Calculated properties

Q: What does AM05 give for ordered Hg0.75Zn0.25Te in P-4m2 (under biaxial strain of +2.4% in the (001) plane)?
A: The energy relative to the unstrained cell is 5.002 meV/atom and the mean in-plane stress, positive in tension is 0.949 GPa.